First-principles data

formula  case  functional  remark  result
non-crystalline In–Ga–Zn oxide with [In]:[Ga]:[Zn] = 3:2:1  O atom (bonded to 1 In and 2 Ga; 3.16 Å from the defect) at an O vacancy holding one H (charge +1; as H on metal; the missing O was bonded to 1 In, 1 Ga and 1 Zn; nearest metals Ga at 1.8 Å, Zn at 1.9 Å, In at 2.3 Å, Ga at 3.2 Å and Ga at 3.5 Å)  LAK on r2SCAN geometries  such values missed their lab check; a learned potential made the glass  ¹⁷O quadrupole coupling constant (C_Q) 4.42 MHz
uncovered (111) face of iridium  band of the symmetric C-H stretch of CH3 bonded to C (the lower in wavenumber of 2 such; one mode per cell) at the reacting site after the step ZnEt2 → ZnEt* + Et*, 1.0 nm² cell  GGA-PBEsol  such values missed their lab check in r2SCAN+rVV10; the product may have lower forms  harmonic frequency 2841 cm⁻¹
4H-carborundum  defect pair of a C-on-Si antisite defect and a Si vacancy, in its lowest form at each charge  r²SCAN  the spin is unsure; not checked against measurements  V_rel (q = 0) -6.7 Å^3; dE_f/dε for biaxial strain in the (001) plane, tension positive, q = 0 178 meV/%; lowest slope of formation energy vs. tensile strain among defect orientations, uniaxial stress along [100], charge 0 52 meV/%; dE_f/dε for uniaxial stress ∥ [100] (ε > 0 in tension, q = 0, max. over orientations) 81 meV/%
formation of Zn(OH)2(H2O)2 and SeH2 from H2O and Zn(OH)(SeH)(H2O)2 in aqueous solution  undissociated molecules at 1 mol/L in pure water, no explicit solvent  ωB97M-V/C-PCM//B3LYP-D4  checked against only a few measurements  Gibbs free energy of reaction at 25 °C 69.5 kJ/mol